DFT results

Within HSE06, CaPbMo2O8 (I-4) is found to have a hole conductivity effective mass (directional harmonic mean) of 1.837 mₑ and an enthalpy of mixing ΔH$_{mix}$ from the I41/a end members CaMoO$_4$ and PbMoO$_4$ of 9.667 meV/atom. Within HSE06, Ca substituting for La in La$_4$Si$_3$ (I$\bar{4}$3d) (6.25% Ca) (remark: doubtful) is found to have a near-Fermi-level density of states (DOS, window half-width ≈ 0.4 eV) of 0.401 states/eV per atom. A neutral Au-on-Ag antisite (11-fold site) in Au4Ag7 (P-6m2) (33-atom cell) was studied in PBEsol, where its near-Fermi-level density of states (DOS, window half-width ≈ 0.4 eV) equals 0.277 states/eV per atom. Within r2SCAN, ScRuNiSi$_2$ (I$\bar{4}$m2) is found to have a near-Fermi-level density of states (DOS, window half-width ≈ 0.4 eV) of 0.436 states/eV per atom.